First-principles data

Q: What does harmonic transition-state theory on rev-vdW-DF2 give for the elementary step Rh(CH3)(PF3)2* + H* → Rh(PF3)2* + CH4* on Al/Rh-terminated RhAl(110) (remark: this method missed its lab check on barriers)?
A: The log10 of the forward rate constant in s⁻¹ (200 °C, per site at unit coverages) is 8.3, the log10 of the forward rate constant in s⁻¹ (300 °C, per site at unit coverages) is 9.2, the log10 of the forward rate constant in s⁻¹ (400 °C, per site at unit coverages) is 9.8 and the log10 of the backward rate constant in s⁻¹ (300 °C, per site at unit coverages) is 0.5.

Task: estimate the r2SCAN on r2SCAN+rVV10 geometries result for a Cl atom (bonded to 3 Ru of the surface) of the adsorbed product of the step MoO2Cl2 → MoO2Cl* + Cl* on clean Ru(0001) surface (coverage 0.99 × 10¹⁴ cm⁻²) (remark: the product may have lower forms).
Answer: Bader charge of Cl (ground state) -0.45 e, Bader charge of Cl (with the core hole, counting its charge) -0.01 e and adsorbate's gain of Bader electrons with the core hole (which overstates the charge transfer) 0.63

Q: What does DFT (r2SCAN) give for an O atom (neighbours Zn at 1.97 Å (which has 2 O), Zn at 2.01 Å (4 O), In at 2.20 Å (6 O), In at 2.23 Å (6 O); 2.42 Å from the defect) at an O vacancy holding one H (charge -1; as H on metal; the missing O was bonded to 1 Ga and 2 Zn; nearest metals Ga at 1.7 Å, Zn at 1.9 Å, Zn at 2.1 Å, Ga at 3.2 Å and Ga at 3.6 Å) in non-crystalline InGaZnO4 (remark: such values missed their lab check; a learned potential made the glass; it may ionize in a larger cell; metals trap two of the electrons, and in HSE06 such forms are almost never as stable as charge +1)?
A: The quadrupole coupling C_Q of ¹⁷O is 2.97 MHz and the field-gradient asymmetry η is 0.33.

Task: estimate the CCSD(T)//ωB97X-D3(BJ) result for the gas-phase dissociative electron attachment e⁻ + ReO2H → Re(O)H⁻ + O (remark: not checked against measurements; a ground state's spin is unsure).
Answer: thermochemical threshold energy at 0 K 5.46 eV

Task: estimate the ωB97M-V//r2SCAN+rVV10 result for the reaction O-H* + Ru(EtCp)(NC4H4) → O-Ru(EtCp)* + pyrrole (Ru(EtCp)(NC4H4) = (ethylcyclopentadienyl)(pyrrolyl)ruthenium) on amorphous SiO2 surface with an OH density of 4.1 nm⁻² (1.45 nm² periodic slab model) (remark: r2SCAN+rVV10 missed its lab check on barriers; a lower path may exist; one patch of a glass that a learned potential made; the slab has a lower form).
Answer: activation barrier (from the adsorbed state) 1.16 eV and transition-state energy (relative to the separated reactants) -0.33 eV

Task: estimate the rev-vdW-DF2 result for the reaction Co(CH3N(CH3)CH2CHN(CH3)CH3)Cl* → Co(CH3N(CH3)CH2CHN(CH3)CH3)* + Cl* on Co(0001) (remark: this method missed its lab check).
Answer: activation barrier from the adsorbed reactant 0.10 eV

Q: What does HSE06-D3(BJ)//r2SCAN+rVV10 give for the reaction [C2H3O2]* + RuCpEt(CO)2 → [C2H3O2]Ru(C5H5)Et(CO)* + CO (RuCpEt(CO)2 = dicarbonyl(cyclopentadienyl)(ethyl)ruthenium) at a full inhibitor layer of acetic acid (bound by AcOH + NH2* → C2H3O2* + NH3; 4.3 per nm²) on non-crystalline Si3N4 with 4.3 surface NH2 and 4.3 surface NH per square nanometer (1.16 nm² periodic slab model) (remark: not checked against measurements; from a constrained structure, not a true saddle; its edge-sharing tetrahedra may be unusually reactive; one patch of a glass that a learned potential made; the slab has a lower form)?
A: The transition-state energy (relative to the separated reactants) is 1.51 eV and the activation barrier (from the adsorbed state) is 2.34 eV.

Task: estimate the ωB97M-V//ωB97X-D3(BJ) result for gaseous SiH2(NCMe) (name: (acetonitrile)dihydridosilicon) (remark: not checked against measurements).
Answer: vertical ionization energy 7.30 eV, adiabatic ionization energy 6.76 eV, adiabatic electron affinity (the anion is in loosely held pieces) 0.60 eV and anion vertical detachment energy (the anion is in loosely held pieces) 1.45 eV

Q: What does HISS give for a Si dangling-bond center (•Si≡N3) with its Si replaced by Sb near the interface between SiO2 and the underlying Si3N4 (within non-crystalline Si3N4, 2.0 Å from interface no. 1) (remark: one site in one model; a metastable level in HSE06; the defect moves or rebonds away from this site; the same calculation in HSE06 missed its lab check)?
A: The transition level above valence band of amorphous Si3N4 (-1/-2) is 3.58 eV.

Q: What does rev-vdW-DF2 give for MoNI* → MoI* + N* on the Mo/N-terminated β-Mo2N(001) surface (remark: this method puts whole depositions too far uphill)?
A: The reaction energy (each species adsorbed separately) is 0.48 eV.

Task: estimate the ωB97M-V//ωB97X-D3(BJ) result for dissociative electron capture by GeO yielding Ge⁻ + O in the gas phase (remark: not checked against measurements).
Answer: thermochemical threshold energy at 0 K 5.47 eV

Task: estimate the DFT (LDA) result for Sc-doped wurtzite GaN with Sc on 25% of cation sites ((0001) growth plane, 0% biaxial strain, disorder represented by a single quasi-random Ga36Sc12N48 supercell) (remark: not checked against measurements).
Answer: lattice constant a 3.239 Å and lattice constant c 5.148 Å

Q: What does DFT (r2SCAN) give for an O atom (neighbours Ga at 1.87 Å (which has 3 O), Ga at 1.95 Å (5 O), Zn at 2.10 Å (4 O), Ga at 2.20 Å (5 O); 2.94 Å from the defect) at an O vacancy (charge +1; the missing O was bonded to 2 Ga and 2 Zn; nearest metals Ga at 1.8 Å, Ga at 2.0 Å, Zn at 2.5 Å, Zn at 2.5 Å and Zn at 2.8 Å) in a-GaZnO (Ga:Zn = 2:1) (remark: a learned potential made the glass; this form is never the stable one in HSE06)?
A: The net s spin on the atom (in its PAW sphere) is 0.006 electrons and the net p spin on the atom (in its PAW sphere) is 0.050 electrons.

Task: estimate the RPBE//r2SCAN+rVV10 result for the removal of one surface atom as H2O(g) on initially clean monoclinic HfO2(-111) with 1.5 HCl per nm² adsorbed (in-plane supercell area: 1.31 nm2) (remark: not checked against measurements; an upper bound).
Answer: removal energy (at the easiest site found, with any ligands taken from the surface) 1.78 eV

Q: What does transition-state theory on HSE06-D3(BJ)//r2SCAN+rVV10 give for the reaction SiH2Cl* → SiHCl* + H* (decomposition of an adsorbed fragment; the group's H moves to a surface Si atom that is three or more bonds from its site, and its Si atom bonds to a surface Si atom that is two bonds from its site) at the two atoms of one dimer (Si-SiH2Cl and Si-Cl) on otherwise clean silicon (001) surface with 2×1 periodicity and a single germanium atom immediately below the reaction site (2.36 nm² simulation cell) (remark: r2SCAN+rVV10 missed its lab check on barriers; a bare dimer is flat rather than buckled in some state; a lower path may exist; a spin crossing wasn't calculated; its electronic state is in doubt)?
A: The log10 of the rate constant of crossing the barrier in s⁻¹ (400 °C) is 5.4, the log10 of the rate constant of crossing the barrier in s⁻¹ (600 °C) is 7.1, the log10 of the rate constant of crossing the barrier in s⁻¹ (800 °C) is 8.2 and the log10 of the rate constant of crossing the barrier in s⁻¹ (1000 °C) is 9.0.

Task: estimate the scalar-relativistic r2SCAN result for an isolated pair of neutral Mo and Os atoms (lowest electronic state found, classical scattering by the repulsive part of the potential, Os striking Mo at rest, by laboratory energy) (remark: not checked against measurements).
Answer: nuclear stopping cross section (at 298 eV) 629 eV Å², nuclear stopping cross section (at 895 eV) 1290 eV Å², nuclear stopping cross section (at 2983 eV) 2590 eV Å² and nuclear stopping cross section (at 8948 eV) 4360 eV Å²

Q: What does DFT (r2SCAN) give for a substrate-free layer, 0.62 nm thick, parallel to the (111) plane of NiSi2 in Fm-3m (atomic layers: 6, termination: Si on Ni (both surfaces), as-cut outer layer spacing: 0.78 Å, adsorbate: O (ordered, top surface), coverage: 8 atoms/nm²)?
A: The density of states at the Fermi level (per atom of the conductor) is 0.265 states/(eV atom).

Q: What does DFT (r2SCAN) give for Ce-doped antipolar orthorhombic Pbca Hf0.5Zr0.5O2 with 6.25% of the cation sites occupied by Ce (coherent with the (001) plane of the polar phase at +2% biaxial strain, in its own most stable orientation, one SQS supercell (Hf15Zr15Ce2O64)) (remark: not checked against measurements)?
A: The energy relative to the polar Pca21 film is -10.9 meV per formula unit.

Q: What does DFT (LDA) give for Ti-doped monoclinic ZrO2 (P21/c) with 12.5% of cation sites substituted (coherent with the (001) plane of the polar phase at -2% biaxial strain, in its own most stable orientation, one SQS supercell (Zr28Ti4O64)) (remark: not checked against measurements)?
A: The shortest edge of the pseudocubic cell is 4.872 Å, the middle edge of the pseudocubic cell is 5.082 Å and the longest edge of the pseudocubic cell is 5.282 Å.

Q: What does LAK + Boltzmann transport with a constant mean free path give for Al2NiSc in Cmcm (r2SCAN-relaxed structure, a < c < b) (remark: the same calculation in r2SCAN missed its lab check; a component's sign depends on the scattering that is assumed; so anisotropic that a polycrystal's value can lie far from the mean)?
A: The ordinary weak-field Hall coefficient at 295 K (negative if electron-like) (field along a) is 1.30 ×10⁻¹⁰ m³/C, the ordinary weak-field Hall coefficient at 295 K (negative if electron-like) (field along b) is 3.97 ×10⁻¹⁰ m³/C, the ordinary weak-field Hall coefficient at 295 K (negative if electron-like) (field along c) is 1.41 ×10⁻¹⁰ m³/C and the ordinary weak-field Hall coefficient at 295 K (negative if electron-like) (averaged over directions) is 2.22 ×10⁻¹⁰ m³/C.

Q: What does r2SCAN+rVV10//rev-vdW-DF2 give for the reaction Ti(N(CH3)2)2Cl2(g) + 3/2 [AlI3]2(g) + 7/2 H2(g) → TiAl(s) + 2 AlCl(g) + 2 CH3NCH2(g) + 9 HI(g) (remark: this method missed its lab check, putting depositions too far uphill)?
A: The electronic reaction energy is 17.50 eV, the reaction free energy with each gas at 1 bar (200 °C) is 11.82 eV, the reaction free energy with each gas at 1 bar (300 °C) is 10.80 eV and the reaction free energy with each gas at 1 bar (400 °C) is 9.78 eV.

Q: What does r2SCAN+rVV10 give for CH3F adsorbed on silicon (100)-(2×1) with one OH and one H on every dimer, the OH groups lined up on the same side of the row (molecular adsorption, coverage 0.85 nm⁻²)?
A: The net Bader charge on the adsorbate is 0.00 e and the vacuum level shift on adsorption is 0.08 eV.

Q: What does r2SCAN+rVV10 give for antipolar orthorhombic (Pbca) ZrO2 with Cd on 9.38% of the cation sites and compensating vacancies on 4.69% of the O sites (stress-free, one quasi-random Zr29Cd3O61 cell)?
A: The effective coordination number of Cd is 5.8, the mean bond length of Cd is 2.296 Å, the effective coordination number of Zr is 6.6, the mean bond length of Zr is 2.142 Å, the effective coordination number of O is 3.4 and the mean bond length of O is 2.150 Å.

Task: estimate the PBEsol ΔSCF on r2SCAN+rVV10 geometries result for a Si atom (in C3H9Si; bonded to 3 C, and to N of the surface) of reacted SiMe4 (split into C3H9Si (on Al and N) and CH3 (on Al)) on bare AlN(10-10) (coverage 1.08 per nm²) (remark: its lab check passed, but had no case like this; other products may be lower).
Answer: core-level Si 2p3/2 binding energy (from the vacuum level of the adsorbate-free surface, calibrated to one measured line) 105.82 eV

Q: What does LAK on r2SCAN geometries give for an O atom (bonded to 3 Ga at 1.84 to 1.94 Å) (the higher in coupling of 2 such) in non-crystalline Ga2O3 (undefected host, quenched structure no. 4) (remark: such values missed their lab check; a learned potential made the glass)?
A: The quadrupole coupling C_Q of ¹⁷O is 5.34 MHz.

Q: What does hybrid DFT (HSE06) give for a regular O atom near the interface of amorphous SiO2 on amorphous InGaZnO4 (model 2) (6.6 Å into the amorphous InGaZnO4 from interface 1, total charge +1, reaction: O-H → H on another O, sought towards the channel's middle) (remark: one path at one site in one model; not checked against measurements)?
A: The forward barrier is 0.31 eV, the reverse barrier is 2.17 eV and the reaction energy (final less initial state) is -1.86 eV.

Q: What does ωB97M-V/C-PCM//B3LYP-D4 give for the oxidation of the Si–Ge bond in the SiGe cluster model Si(GeH3)(OH)2-GeH3 by HOCl in aqueous solution (3 more waters included explicitly, 1 mol dm⁻³ etchant, oxidation proceeds stepwise) (remark: this method missed its lab check)?
A: The Gibbs energy of the reactant complex relative to the separated reactants (25 °C) is 20.7 kJ/mol, the Gibbs energy of the intermediate relative to the separated reactants (adduct, 25 °C) is 77.9 kJ/mol, the Gibbs energy of the second transition state relative to the separated reactants (Ge-O forms, Si-Ge breaks and O-Cl breaks, 25 °C) is 95.4 kJ/mol and the Gibbs energy of the product complex relative to the separated reactants (25 °C) is -376.8 kJ/mol.

Q: What does CCSD(T)//ωB97X-D3(BJ) give for TeF⁻ formation by electron attachment to gas-phase TeOF with loss of a neutral oxygen atom (remark: not checked against measurements)?
A: The thermochemical threshold energy at 0 K is 1.80 eV.

Q: What does RPBE on rescaled r2SCAN geometries give for a substrate-free layer, 0.43 nm thick, parallel to the (111) plane of IrAl in Pm-3m (5-atomic-layer slab, Al termination on both surfaces, 300 K, current ∥ [10-1]) (remark: not checked against measurements)?
A: The ballistic conductance per width (Fermi level shifted by -0.2 eV) is 5.00 G₀/nm, the ballistic conductance per width (Fermi level shifted by -0.1 eV) is 4.78 G₀/nm, the ballistic conductance per width (Fermi level shifted by +0.1 eV) is 3.01 G₀/nm and the ballistic conductance per width (Fermi level shifted by +0.2 eV) is 2.91 G₀/nm.

Task: estimate the ωB97M-V//r2SCAN+rVV10 result for the reaction C8H17S* + H* → OctSH at a full inhibitor layer of 1-octanethiol (bound by OctSH + OH* → C8H17S* + H2O; 4.5 per nm²) on amorphous Al2O3 surface with an OH density of 7.2 nm⁻² (1.11 nm² periodic slab model) (remark: r2SCAN+rVV10 missed its lab check on layers' densities and losses; one patch of a glass that a learned potential made; the slab has a lower form).
Answer: reaction energy (to the adsorbed products) 0.68 eV, reaction energy (to the separated products) 2.00 eV and desorption energy of the gaseous product 1.31 eV

Q: What does LAK on r2SCAN geometries give for an In atom (neighbours O at 2.12, 2.13, 2.21, 2.24 and 2.25 Å; nearest metal Zn at 2.90 Å; 4.15 Å from the defect) at an O vacancy (charge +1; the missing O was bonded to 1 In and 3 Zn; nearest metals Zn at 1.8 Å, Zn at 2.0 Å, Zn at 2.4 Å, In at 2.6 Å and Zn at 3.1 Å) in a-InZnO (In:Zn = 1:3) (remark: a learned potential made the glass; it may ionize in a larger cell; this form is never the stable one in HSE06)?
A: The net s spin on the atom (in its PAW sphere) is 0.002 electrons, the net p spin on the atom (in its PAW sphere) is 0.001 electrons and the net d spin on the atom (in its PAW sphere) is 0.000 electrons.

Task: estimate the r2SCAN-D4/SMD//B3LYP-D4 with no outer waters result for the aqueous half-reaction [Cu(OH)2(H2O)3] + H⁺ + e⁻ ⇌ [Cu(OH)(H2O)] + 3 H2O (remark: the same calculation in ωB97M-V/SMD missed its lab check; the method's mean absolute error on like measurements is 0.26 V).
Answer: standard reduction potential vs SHE 0.68 V